{"formula": "MgMo2O7", "sg": "C2/c, No. 15", "xc": "r2SCAN", "density [g/cm³]": 2.63, "energy above competing phases [meV/atom]": 43, "cohesive energy [eV/atom]": 5.57}
{"formula": "Li7AgCo8C32O32", "sg": "Cm, No. 8", "xc": "r2SCAN", "energy of formation [eV/atom]": -0.81}
{"formula": "ZnBe2S3", "sg": "Cmc21", "case": "P on S's site", "xc": "the study of a defect (r2SCAN, along one configuration coordinate)", "room-temperature width of the acceptor's emission band [eV]": 0.47, "defect's Huang-Rhys factor": 9.4}
{"formula": "(001)-oriented TaCo4Ga3 surface", "sg": "Pmmn, No. 59", "xc": "r2SCAN", "remark": "on (001), O next to Ga, H to Co", "barrier to splitting gaseous H2O in r2SCAN [eV]": 0.72, "barrier to splitting adsorbed H2O in r2SCAN [eV]": 1.09, "transition-state energy for splitting H2O in r2SCAN [eV]": 0.72}
{"formula": "CsTi3O6", "sg": "C2/m, No. 12", "xc": "PBEsol", "bulk modulus [GPa]": 74}
{"formula": "YHf3N2", "sg": "P63/mmc, No. 194", "xc": "LDA", "energy of formation [eV/atom]": -1.39}
{"formula": "Sm2Pt2O7 pyrochlore", "case": "calcium at the samarium position", "xc": "r2SCAN, against HSE06's band edges", "remark": "with a trapped carrier that spread in a larger cell; 4f levels left out", "defect's acceptor level, above the valence-band top [eV]": 0.30, "defect's deepest level, from the nearer band edge [eV]": 0.30}
{"formula": "Li2CuSbSe4", "sg": "I-42m, No. 121", "xc": "PBEsol", "energy of formation [eV/atom]": -0.52}